According to MACE-MPA-0 (machine-learned potential), Zr2AlC MAX phase has a bulk modulus of 133 GPa.

According to PET-MAD-S 1.6 (machine-learned potential), ilmenite-type cadmium metastannate has a bulk modulus of 152 GPa. Measurements on CdSnO3 (phase not stated) find a bulk modulus of 185 GPa.

According to SevenNet-0+D3(BJ) (machine-learned potential), NaLi3O4 [P1] (P1 ordered phase) has a bulk modulus of 60 GPa.

According to MACE-MPA-0 (machine-learned potential), BaGaO3 [Pm-3m] has a bulk modulus of 126 GPa.

At the MACE-MPA-0 (machine-learned potential) level, La4PdAuSn8 [Cm] shows a bulk modulus of 64 GPa.

At the PET-OMat-S (machine-learned potential) level, Cd3SbCl3 [Pm] shows a bulk modulus of 14 GPa.

At the PET-OMat-S (machine-learned potential) level, Cu2ZnTiS2Se2 [Aem2] shows a bulk modulus of 65 GPa.

According to PBEsol, Cs2CoF5 [P4/mmm] has a bulk modulus of 25 GPa.

According to PET-MAD-S 1.6 (machine-learned potential), Hf4ZrC4 [I4/m] has a bulk modulus of 175 GPa.

According to PET-OMat-S (machine-learned potential), vanadium aluminum carbide [R-3m] has a bulk modulus of 151 GPa. Experimentally, V2AlC (P63/mmc) has a bulk modulus of 152 GPa (sound velocities).

At the r²SCAN level, Hf2Se [P63/mmc] shows a bulk modulus of 124 GPa.

At the EAM (force field) level, Fe2Pd8Ni [C2/m] shows a bulk modulus of 191 GPa.

At the r²SCAN level, LuGaSn2 [P4/nmm] shows a bulk modulus of 66 GPa.

At the SevenNet-0 (machine-learned potential) level, V6WRu [P4/mmm] shows a bulk modulus of 229 GPa.

At the PBEsol level, Nb4AlC2 [R-3m] shows a bulk modulus of 198 GPa.

According to MACE-MPA-0 (machine-learned potential), Pd6SiSb [P4/mmm] has a bulk modulus of 157 GPa.

According to PBEsol, Co2Pd2Pt [I4mm] has a bulk modulus of 230 GPa.

According to SOGGA, arsenic(III) sulfide [P2_1/m] has a bulk modulus of 27 GPa. Experimentally, As2S3 (amorphous) has a bulk modulus of 13 GPa.

According to SevenNet-l3i5 (machine-learned potential), Ta2Cu2C [R-3m] has a bulk modulus of 185 GPa.

According to HSE06, CoNi2Cu2Al5 [P4mm] has a bulk modulus of 144 GPa.

According to EAM (force field), Ag2Ni5 [I4/mmm] has a bulk modulus of 113 GPa.

According to PET-OMat-S (machine-learned potential), Pt2NiGa [P4/mmm] has a bulk modulus of 196 GPa.

According to PET-OMat-S (machine-learned potential), Hf3VRh4 [I4/mmm] has a bulk modulus of 181 GPa.

According to HSEsol, ScV2Ga4 [I4/mmm] has a bulk modulus of 143 GPa.